Compound & Space group & System & Theory & Computed band gap Eg [eV] \\
\hline
GaSbO3 & R3m & - & LMBJ & 4.42 \\
Pb3S2Se & I4/mmm & at 1 GPa & WC & 0.20 \\